Computed values

At the AM05 level, HfSi2TaW2 in Fmm2 shows an electronic density of states near the Fermi level (within about 0.2 eV) of 0.723 states/eV per atom.
At the HSE06 hybrid DFT level, substitutional Ag on the Zr site (8-fold site) in D88 Si3Zr5 (1 in 20) shows an electronic density of states near the Fermi level (within about 0.4 eV) of 0.403 states/eV per atom.
According to r2SCAN+rVV10, SrPb2Ti3O9 in Pm has a computed largest eigenvalue gap in the neighborhood of the Fermi level of 2.248 eV and a computed gap between the highest occupied and lowest unoccupied levels of 2.248 eV.
At the HSE06 hybrid DFT level, substitutional Hf on the In site (site 2 of 2) in Al2As5BIn2 in R3m (1 in 8) (remark: doubtful) shows a cell spin magnetic moment of 0.500 μ_B and a highest spin moment of any atom of 0.210 μ_B.
According to DFT (PBEsol), Sn substituting for Sb (next to 1 Al and 3 Ga) in Ga5Al3As6Sb2 in Pm (1 in 4) (remark: doubtful) has a substitution energy E_sub of 0.68 eV.
According to r2SCAN meta-GGA, neutral Pd on the Zr site in Pd3Zr in I4/mmm (32-atom cell) has an average outward relaxation of the first-neighbor shell around the defect of -0.009 Å and a largest host-atom relaxation distance of 0.024 Å.
At the r2SCAN meta-GGA level, substitutional Te on the Al site in C54 Al2Ru (1 in 32) shows an a of 4.724 Å, a unit-cell parameter b of 8.027 Å, a lattice parameter c of 8.841 Å, an average nearest-neighbor distance at the 10-coordinate dopant site of 2.741 Å and a relative variation of the volume per atom of 1.629 %.
At the HISS level, Ta substituting for As in Ag3AsO4 in P-43n (1 in 4) shows an electronic density of states near the Fermi level (within about 0.4 eV) of 0.000 states/eV per atom.